First-principles data

According to DFT (PBE), trigonal AlGa₅In₂N₈ (P3m1) (biaxial ε∥ = +1.6%, (0001) plane) has a volume per atom of 13 Å³ per atom.
At the PET-OMat-S (machine-learned potential) level, In3GaAsSb3 (Cm) (+1.5% uniaxial strain along [100]) shows an E_strain of 1.495 meV per atom and a uniaxial normal stress (compression negative) of 0.976 GPa.